Calculated properties

PBEsol+D3 gives ZnSrGe2O6 (No. 148) an average volume per atom of 13 Å^3/atom.
WC gives TaRuPb2O6 (No. 123) an average volume per atom of 13 Å^3/atom.